Calculated properties

Crystal & Case & Method & Remark & Result \\
\hline
hafnon (HfSiO4) & H–vacancy complex (H_{i}–v_{O}), lowest formation energy configuration for each q & r2SCAN meta-GGA & not checked against measurements & lowest of the three principal elastic dipole components, charge -3, Fermi level pinned to the VBM (positive = lattice dilation) 1.7 eV; second-largest principal value of the elastic dipole tensor Pij at q = -3 with the Fermi level at the valence band edge (positive sign for expansion) 8.4 eV; largest elastic dipole eigenvalue at charge -3, Fermi energy at the valence-band maximum (positive if the lattice expands) 14.1 eV \\
GaEt3 adsorbed on Ru(0001), with a full layer of H in fcc hollows & molecular adsorbate, areal density 0.99 nm⁻² & vdW-DF2 & not checked against measurements & energy of adsorption, negative when adsorption is favorable -0.69 eV \\
amorphous In-Ga mixed oxide with a molar In-to-Ga ratio of 3:1 & In atom (bonded to 5 O; 3.78 Å from the defect) at interstitial H (charge +1; as a hydroxyl; nearest metals Ga at 2.4 Å, In at 2.5 Å, Ga at 2.5 Å, In at 2.5 Å and In at 2.6 Å) & LAK on r2SCAN geometries & such values missed their lab check, which had only other elements; a learned potential made the glass; the structure isn't a minimum in HSE06 & ¹¹⁵In C_Q 184 MHz \\
gaseous InH2⁻ & singlet, anion of: indium dihydride & ωB97X-D3(BJ) & - & In Hirshfeld charge -0.42 e; charge on each hydrogen atom by Hirshfeld partitioning -0.29 e \\
one added water molecule (whole or as two hydroxyls) in amorphous In-Ga oxide (In:Ga = 1:5) & at a site beside a void where it rests at charge 0 as two hydroxyls, with O bonded to Ga at 1.92 Å, Ga at 2.02 Å, and O bonded to In at 2.18 Å, In at 2.21 Å & DD-PBE0 & a learned potential made the glass; not checked against measurements, and a related check on crystals missed; one site in one model & dissociation energy ΔE_diss (intact molecule → two hydroxyls) -0.88 eV \\
hydroxylated α-Al2O3(0001) surface (15.3 bridging OH nm⁻²) & reaction O-H* + SiMe3(NC4H8) → O-SiMe3* + pyrrolidine (first ligand exchange), surface supercell of 1.37 nm² & RPBE//r2SCAN+rVV10 & not checked against measurements & reactant adsorption energy (negative if bound) 0.46 eV; E_rxn (separated products vs. separated reactants) 0.39 eV; ΔE_rxn from the separated reactants to the adsorbed products, prior to desorption 0.70 eV; product desorption energy -0.32 eV \\
amorphous HfO2 with 6.7 OH per nm² & reaction O-H* + MoCl5 → O-MoCl4* + HCl at a full inhibitor layer of (dimethylamino)trimethylsilane (bound by SiMe3(NMe2) + H* → SiC3H9* + C2H7N; 2.5 per nm²), 1.19 nm² cell & r2SCAN+rVV10 & not checked against measurements; from a constrained structure, not a true saddle; one patch of a glass that a learned potential made & TS energy relative to separated reactants -0.10 eV; activation energy from the adsorbed state 0.63 eV; TS energy on the inhibited surface relative to that on the uninhibited surface, each at its best site 1.84 eV \\
organosilicate glass (SiCOH) with one methyl group to each Si (modelled as Si22C22O33H66) & reaction Si-CH3 + NH3 → Si-NH2 + CH4 of one molecule with one Si-CH3 bond, at one 1.84 Å bond picked for a low product, with the attacked Si bonded to 3 O and 1 C, and the leaving C to 3 H and 1 Si at angles of 110°, 112° and 112° to the bond & PBE0-D3(BJ) on r2SCAN+rVV10 geometries & not checked against measurements; the glass is a bond-switching model & ΔE(free molecule + empty glass → pre-reaction complex) -0.28 eV \\
freestanding anatase (I41/amd) TiO2 (112) slab with 8 cation layers & uncovered surfaces & r2SCAN+rVV10 & not checked against measurements & surface formation energy (mean of both faces) 1.18 J/m^2; absolute vacuum-level difference between the two surfaces 0.02 eV \\
InGaZnO4 (amorphous, low density, 4.75 g/cm³) & Zn atom (bonded to 4 O at 1.90 to 2.05 Å), undefected host, quenched structure no. 7 & HSE06 on r2SCAN geometries & such values missed their lab check; a learned potential made the glass & nuclear quadrupole coupling constant C_Q of ⁶⁷Zn 23.7 MHz \\
neutral Cr atom interacting with a neutral Co atom in vacuum & energies in the center-of-mass system, collision at zero impact parameter, lowest state found & scalar-relativistic LDA & not checked against measurements & minimum internuclear distance at a collision energy of 1000 eV 0.511 Å; minimum internuclear distance at a collision energy of 3000 eV 0.3541 Å \\
monoclinic (P21/c) ZrO2 with Cr on 12.5% of the cation sites and compensating vacancies on 3.12% of the O sites & stress-free, one quasi-random Zr28Cr4O62 cell & HSE06 hybrid DFT & not checked against measurements & theoretical bandgap energy (counting any defect levels) 3.79 eV \\